Crystal & Symmetry & Functional & Result \\
\hline
BaAgAsTe3 & P21/m & r2SCAN+rVV10 shifted to the HSE06 gap & refractive index at long wavelengths 3.73; electronic permittivity 13.9; refractive index at 589 nm 5.12; birefringence at long wavelengths 0.481; birefringence at 589 nm 1.017; onset of direct absorption at 1 per μm 1.43 eV \\
6H-perovskite Ru$_2$HoBa$_3$O$_9$ & - & r2SCAN shifted to the HSE06 gap & refractive index at long wavelengths 2.44; electronic permittivity 5.94; refractive index at 589 nm 2.33; birefringence at long wavelengths 0.346; birefringence at 589 nm 0.795; onset of direct absorption at 1 per μm 1.70 eV \\
rhombohedral CuAsTeSe & R3m & r2SCAN shifted to the HSE06 gap + SOC & refractive index at long wavelengths 4.26; electronic permittivity 18.1; refractive index at 589 nm 3.33; birefringence at long wavelengths 0.802; birefringence at 589 nm 0.636; onset of direct absorption at 1 per μm 0.76 eV \\
monoclinic PuCa$_2$KBr$_8$ & P2/m & r2SCAN+rVV10 shifted to the HSE06 gap & refractive index at long wavelengths 1.71; electronic permittivity 2.91; refractive index at 589 nm 1.73; birefringence at long wavelengths 0.026; birefringence at 589 nm 0.028; Abbe number 43 \\
orthorhombic In$_2$Ba$_5$As$_6$ & Pbam & r2SCAN+rVV10 shifted to the HSE06 gap & refractive index at long wavelengths 3.20; electronic permittivity 10.2; refractive index at 589 nm 3.39; birefringence at long wavelengths 0.184; birefringence at 589 nm 0.279; onset of direct absorption at 1 per μm 1.15 eV \\
Y$_{2}$MnS$_{4}$ & Fd$\bar{3}$m, No. 227 & r2SCAN shifted to the HSE06 gap & refractive index at long wavelengths 2.33; electronic permittivity 5.41; refractive index at 589 nm 2.46; onset of direct absorption at 1 per μm 2.96 eV; calculated onset above band gap 0.43 eV; onset of direct absorption at 10 per μm 3.74 eV \\
Cs3PdH7 & P4/mbm & r2SCAN shifted to the HSE06 gap & refractive index at long wavelengths 1.82; electronic permittivity 3.30; refractive index at 589 nm 1.87; birefringence at long wavelengths 0.019; birefringence at 589 nm 0.022; Abbe number 19 \\
tetragonal TaPtCoO$_6$ & P4$_2$nm & r2SCAN+U shifted to the HSE06 gap & refractive index at long wavelengths 2.50; electronic permittivity 6.26; refractive index at 589 nm 2.63; birefringence at long wavelengths 0.143; birefringence at 589 nm 0.152; Abbe number 15 \\
monoclinic TlH$_2$F$_{10}$As & P2$_1$/c & r2SCAN+rVV10 shifted to the HSE06 gap & refractive index at long wavelengths 1.51; electronic permittivity 2.29; refractive index at 589 nm 1.53; birefringence at long wavelengths 0.028; birefringence at 589 nm 0.031; Abbe number 42 \\
orthorhombic In$_2$SrSe$_4$ & Fddd & r2SCAN+rVV10 shifted to the HSE06 gap & refractive index at long wavelengths 2.50; electronic permittivity 6.24; refractive index at 589 nm 2.71; birefringence at long wavelengths 0.227; birefringence at 589 nm 0.309; onset of direct absorption at 1 per μm 2.60 eV \\
triclinic C$_{12}$H$_{20}$N$_{14}$Ni & P$\bar{1}$ & r2SCAN+rVV10 shifted to the HSE06 gap & refractive index at long wavelengths 1.81; electronic permittivity 3.27; refractive index at 589 nm 1.85; birefringence at long wavelengths 0.418; birefringence at 589 nm 0.470; Abbe number 22 \\
double perovskite strontium yttrium ruthenate & - & r2SCAN shifted to the HSE06 gap & refractive index at long wavelengths 2.20; electronic permittivity 4.85; refractive index at 589 nm 2.34; birefringence at long wavelengths 0.022; birefringence at 589 nm 0.047; onset of direct absorption at 1 per μm 2.91 eV \\